DFT results

With DFT-r2SCAN, we obtain for hexagonal Bi2ZnY6 (P-62m) a K0 of 57 GPa.